Q: What does ωB97M-V//r2SCAN+rVV10 give for the reaction O-H* + B2H6 → O-B2H5* + H2 on dried amorphous SiO2, with strained, exposed Si and 1.4 free OH per nm² (1.45 nm² cell) (remark: not checked against measurements; one patch of a glass that a learned potential made; other bonds change too; the slab has a lower form)?
A: The reaction energy (from the separated reactants to the separated products) is -0.56 eV.